First-principles data

DFT (r2SCAN) predicts that a 2D slab of YSnSbS₄ (remark: doubtful) has an electron affinity (EA) of 4.63 eV. DFT-PBE predicts that a sheet of Ge2Al2S5 has an electron affinity (EA) of 5.27 eV. DFT-PBEsol predicts that a 2D slab of WSSe (in-plane strain: +1%, biaxial) (remark: doubtful) has an electron affinity (EA) of 4.13 eV. PBE0@PBE predicts that a 2D slab of BO₂N (remark: doubtful) has an electron affinity (EA) of 5.88 eV. DFT-PBE predicts that a 2D slab of BiSbS₃ has an electron affinity (EA) of 5.30 eV. HSE06@PBE predicts that a 2D slab of ZrSn₃S₄Se₄ (remark: doubtful) has an electron affinity (EA) of 5.54 eV. RPBE predicts that a 2D slab of InTeI has an electron affinity (EA) of 4.09 eV. DFT-PBEsol predicts that a 2D slab of GaTe (gallium(II) telluride) (in-plane strain: -1.2%, biaxial) has an electron affinity (EA) of 3.78 eV. vdW-DF-C09 gives a 2D slab of InSe (indium(II) selenide) (in-plane strain: +4.8%, biaxial) an electron affinity (EA) of 4.90 eV. PBE+D3 gives a 2D slab of CdBr₂ (cadmium(II) bromide) an electron affinity (EA) of 4.09 eV. DFT (LDA) gives a sheet of Sn2Cd2P2IBr (remark: doubtful) an electron affinity (EA) of 4.66 eV. DFT (r2SCAN) predicts that a 2D slab of ZrSe₂ (zirconium(IV) selenide) has an electron affinity (EA) of 5.11 eV. DFT (r2SCAN) gives a 2D slab of MoSe₂ (molybdenum(IV) selenide) an electron affinity (EA) of 4.04 eV. DFT-PBE gives a 2D slab of MoS₂ (molybdenum(IV) sulfide) an electron affinity (EA) of 4.30 eV. DFT (LDA) gives a sheet of Sb2Te3 an electron affinity (EA) of 4.26 eV. HSE06@PBE predicts that a 2D slab of WSeTe (in-plane strain: +1.2%, biaxial) has an electron affinity (EA) of 3.44 eV. DFT-PBE gives a sheet of InCl3 (on the lattice of InBr3) an electron affinity (EA) of 5.03 eV. DFT (r2SCAN) gives a 2D slab of Al₂SeS (in-plane strain: +2%, biaxial) an electron affinity (EA) of 3.87 eV. HSEsol predicts that a 2D slab of SnGeS₄ has an electron affinity (EA) of 5.45 eV. HSEsol predicts that a 2D slab of BiSnSbS₄ (remark: doubtful) has an electron affinity (EA) of 5.15 eV. SCAN predicts that a sheet of Sn2SSe (remark: doubtful) has an electron affinity (EA) of 3.17 eV. DFT (r2SCAN) gives a 2D slab of HfSe₂ (hafnium(IV) selenide) (uniaxially strained in-plane by +2.4%, normal to a shortest lattice vector) an electron affinity (EA) of 4.90 eV. DFT-PBE gives a 2D slab of Hf₂ZrSe₆ (in-plane strain: +1.5%, biaxial) an electron affinity (EA) of 5.00 eV. DFT (r2SCAN) predicts that a 2D slab of ZrSn₂PtSe₈ (in-plane strain: +2.25%, biaxial) has an electron affinity (EA) of 5.60 eV. DFT-PBE predicts that a sheet of InOCl (-1.2% biaxial strain in its plane) has an electron affinity (EA) of 5.05 eV. DFT-PBE gives a 2D slab of SbAlSe₂Te (remark: doubtful) an electron affinity (EA) of 4.33 eV. HSE06@PBE gives a sheet of SnSe an electron affinity (EA) of 3.24 eV. HSE03 predicts that a sheet of In2SeS (remark: doubtful) has an electron affinity (EA) of 4.45 eV. WC gives a 2D slab of ZrSSe an electron affinity (EA) of 5.31 eV. PBEsol+D3(BJ) gives a 2D slab of TlGaSe₂ (thallium gallium selenide) (remark: doubtful) an electron affinity (EA) of 4.51 eV. DFT (r2SCAN) gives a 2D slab of TiBr₂ (titanium(II) bromide) (ε = +2.4% along the shortest lattice translation, zero transverse strain) an electron affinity (EA) of 4.32 eV. DFT-PBE gives a 2D slab of WMoO₆ (in-plane strain: -0.75%, biaxial) (remark: doubtful) an electron affinity (EA) of 6.84 eV.